DFT results

hybrid DFT (HSE06) predicts that Rb2PbTe2 [Ibam] has an a-axis lattice constant of 8.481 Å, a length of lattice vector b of 14.71 Å, a length of lattice vector c of 7.663 Å, a density ρ of 4.401 g/cc, a mean nearest-neighbour distance of 3.356 Å and a shortest center-to-vertex distance in the Te coordination polyhedron of 3.149 Å.